Calculated properties

Task: estimate the AM05 result for Ta2V3Mn in R-3m (fixed Zr2V3Mn cell).
Answer: density of states within about 0.2 eV of the Fermi level 0.522 states/eV per atom

Task: estimate the r²SCAN result for Ga2Te2S in Cc.
Answer: mean electron effective mass 0.42 m_e

Q: What does GGA-PBEsol give for Tl2PbCl6 in P-3m1 (remark: doubtful)?
A: The mean electronic relative permittivity is 4.510 and the long-wavelength refractive index (mean over directions) is 2.124.

Q: What does r²SCAN give for Ga4AlN3As2 in Imm2?
A: The density of states within about 0.2 eV of the Fermi level is 0.045 states/eV per atom.

Task: estimate the BLYP result for Ca3BAsO3 in P63/mmc.
Answer: volume 18 Å³/atom

Task: estimate the optB88-vdW result for HfTiMoCo in P4mm (fixed HfTiMoPt cell).
Answer: net magnetic moment 0.1 μB/atom

Q: What does AM05 give for Ti2Al3Ag3 in Pm (remark: doubtful: the cells may differ in a second way, such as a distortion that only some of them made, so their differences needn't come from the stated change)?
A: The formation energy is -0.2 eV/atom.

Task: estimate the HSE06+D3 result for CO in Pnma.
Answer: lowest optical phonon at the zone centre (negative if imaginary) 34.69 cm⁻¹

Task: estimate the PET-OMat-S (machine-learned potential) result for ordered Mg0.25Cd0.25Zn0.5S in I-4.
Answer: shear modulus (Hill average) 25.12 GPa, Young's modulus (Hill average) 66.24 GPa, highest zone-centre vibration of the computed cell 329.6 cm⁻¹, energy of mixing from CdZnS2 and MgZnS2 in the I-42d structure 0.344 meV/atom, Poisson's ratio (Hill average) 0.319 and longitudinal speed of sound in a polycrystal 5.061 km/s

Task: estimate the DD-RSH-CAM result for BaCa2Br6 in P-31m (uniaxially strained by +2.4% along [0001]).
Answer: calculated band gap 7.7 eV

Q: What does PET-OMat-S (machine-learned potential) give for TaMo7 in I4/mmm?
A: The elastic constant C44 is 88.53 GPa, the Poisson's ratio (Hill average) is 0.311, the longitudinal speed of sound in a polycrystal is 5.882 km/s, the transverse speed of sound in a polycrystal is 3.080 km/s and the elastic Debye temperature is 406.6 K.

Q: What does r²SCAN give for GaAl2N3 in P4/nmm (at 10 GPa)?
A: The lowest optical phonon at the zone centre (negative if imaginary) is 158.4 cm⁻¹, the mean lattice thermal conductivity at 300 K is 32.36 W/(m K), the lattice thermal conductivity across the c axis at 300 K is 36.83 W/(m K), the lattice thermal conductivity along the c axis at 300 K is 23.42 W/(m K) and the mean lattice thermal conductivity at 300 K with a single isotope of each element is 32.62 W/(m K).

Task: estimate the HISS result for CoRh7 in Fm-3m (remark: not the ground state).
Answer: bulk modulus 265 GPa

Q: What does r²SCAN give for Cd2HgSe3 in P3m1?
A: The lowest optical phonon at the zone centre (negative if imaginary) is 22.21 cm⁻¹, the mean lattice thermal conductivity at 300 K is 1.602 W/(m K), the lattice thermal conductivity across the c axis at 300 K is 1.759 W/(m K) and the mean lattice thermal conductivity at 300 K with a single isotope of each element is 1.615 W/(m K).

Q: What does r²SCAN give for BaZnGa2Ge in I-4m2?
A: The density is 6.210 g/cm³, the mean distance to the nearest neighbour is 2.800 Å, the lattice constant a is 4.574 Å, the lattice constant c is 10.60 Å and the mean distance from the Ge site to its 4 nearest neighbours is 2.656 Å.

Q: What does optB88-vdW give for CsSiS3 in P-1 (uniaxial [100] strain of +1.5%, laterally clamped)?
A: The calculated smallest direct gap is 2.443 eV.